compound  symmetry  case  theory  result
AsBi2Ca6P  P2_1/c  P monovacancy  r²SCAN+rVV10 with HSE06 band edges  ZPL energy for electron capture by the +2 charge state 0.83 eV; E_rel (e⁻ capture at q = +2) 0.31 eV; ⟨ħω⟩ (e⁻ capture, initial q = +2) 21 meV; lower limit on the Huang–Rhys factor for electron capture by a center of charge +2 14.5; classical CC-diagram barrier to nonradiative electron trapping by a defect of charge +2 0.21 eV; Eem (radiative e⁻ capture, initial charge +2) 0.51 eV
Ba4OSn2  P2_1/m  (110) surface, top layer Ba, then Ba and Sn  r2SCAN  direction-averaged surface stress (tensile positive) 0.2 N/m